Cr2InO8Sc (space group P-3m1) was studied in HSE06+BSE, where its binding energy E_bind of the lowest momentum-direct exciton equals 1.174 eV and its optical gap (lowest bright exciton) equals 2.285 eV.
Within HSE06, a neutral phosphorus-site vacancy (V_P) (next to 1 As and 3 Ga) in AsGa3P2 (space group C2/m) (36-atom cell, from the pure elements) (remark: doubtful: it includes the strain energy of another functional's geometry) is found to have a ΔEf of 2.68 eV.